Simulation summary

Calculations on a Ga atom (bonded to 4 O at 1.82 to 1.89 Å) in In-Ga-Zn oxide (amorphous, 2:1:3 metal atomic ratio) (undefected host, quenched structure no. 5) with r²SCAN (remark: such values missed their lab check; a learned potential made the glass; the sign means little, as η is near 1) yield a ⁷¹Ga quadrupolar coupling constant C_Q of -14.6 MHz and an electric field gradient asymmetry parameter of 0.99.